Simulation summary

Ca2Ag2CuNi7 [Pm] | SevenNet-0 (machine-learned potential) | polycrystalline transverse sound velocity: 2.329 km/s | elastic Debye temperature θD: 319.9 K
Cu2CdSnSe2Te2 [Fmm2, No. 42], Te-site As (AsTe), 1 in every 8 substituted | DFT-r2SCAN | average DOS within approximately ±0.4 eV of the Fermi level: 0.277 states/eV per atom